First-principles data

crystal	symmetry	method	remark	result
vacancy-ordered double perovskite ZrCs₂Br₆	Fm3̄m	r2SCAN meta-GGA	without LO-TO splitting	highest phonon wavenumber at q = 0 (without LO–TO splitting) 224 1/cm
tetragonal Ag₅Zn	P4/mmm	DFT-LDA	doubtful: it includes the strain energy of another functional's geometry	E_form 0.00 eV per atom